Computed values

The etch step (*Ge)Ge(OH)3 + H2O(g) + NH3(g) → *GeH + Ge(OH)4(g) + NH3(g) (H2O breaking the last Ge-Ge back bond, with NH3 as the proton's relay; once the site has reacted with 2 H2O) on H-terminated Ge(100)-(2×1) (one H per dimer atom) (periodic slab with a lateral area of 1.28 nm²) was studied in transition-state theory on r²SCAN+rVV10 (remark: this method missed its lab check on barriers; the products lie above the transition state), where its log10 of the rate constant of crossing the barrier in s⁻¹ (from the adsorbed state, 25 °C) equals -0.4, its log10 of the rate constant of crossing the barrier in s⁻¹ (from the adsorbed state, 250 °C) equals 5.7 and its log10 of the rate constant of crossing the barrier in s⁻¹ (from the adsorbed state, 600 °C) equals 9.1.
The etch step (*O)SiF3 + HF(g) + H2O(g) → *OH + H2O(g) + SiF4(g) (HF breaking the last Si-O back bond, with H2O as the proton's relay; once the site has reacted with 1 HF) on a-SiO2 with 4.1 F atoms/nm² (scission of the 1.61 Å bond at the Si with starting bonds Si-F 1.56, 1.57, 1.57 Å and Si-O 1.61 Å, in-plane cell area 1.45 nm²) was studied in transition-state theory on HSE06-D3(BJ)//r²SCAN+rVV10 with a ωB97M-V cluster correction (remark: r2SCAN+rVV10 missed its lab check on barriers; one patch of a glass that a learned potential made; one site of one small amorphous model; the products lie above the transition state; the saddle may be that of another motion; the surface is metastable, as it has a lower form), where its log10 of the rate constant of crossing the barrier in s⁻¹ (from the adsorbed state, 25 °C) equals 2.4, its log10 of the rate constant of crossing the barrier in s⁻¹ (from the adsorbed state, 250 °C) equals 6.2 and its log10 of the rate constant of crossing the barrier in s⁻¹ (from the adsorbed state, 600 °C) equals 8.2.
Within transition-state theory on r²SCAN+rVV10, the reaction Si-H* + Ga(NMe2)3 → Si-Ga(NMe2)2* + HNMe2 (ligand exchange on a hydrogen-ended surface) on H-terminated Si(100)-(2×1) with one H per dimer atom (periodic cell with a 1.18 nm² cross section) (remark: not checked against measurements) is found to have a log10 of the rate constant of crossing the barrier in s⁻¹ (from the adsorbed state, 100 °C) of 4.3, a log10 of the rate constant of crossing the barrier in s⁻¹ (from the adsorbed state, 200 °C) of 6.1, a log10 of the rate constant of crossing the barrier in s⁻¹ (from the adsorbed state, 300 °C) of 7.4 and a log10 of the rate constant of crossing the barrier in s⁻¹ (from the adsorbed state, 400 °C) of 8.2.